S adatom on Mo(211) by r2SCAN+rVV10 (remark: not checked against measurements; the slab's magnetism may be an artefact) → adsorption energy from the free atom (negative if bound) -6.233 eV